{"formula": "hexagonal La2O3", "sg": "P-3m1", "case": "interstitial O paired with a Si dopant on a La site (O_i–Si_La), charge 0, spin 1/2, about C1 symmetry, nucleus: La with 8 O at 2.40 to 2.80 Å, 2.79 Å from the atom with the most spin, mean of 2 alike", "xc": "r²SCAN on HSE06 geometries", "remark": "this charge is never the stable one; the isotropic part lacks core polarization", "isotropic HFCC for lanthanum-139 [MHz]": -19.2, "lanthanum-139 axial hyperfine parameter b (with A∥ = a + 2b) [MHz]": -1.48}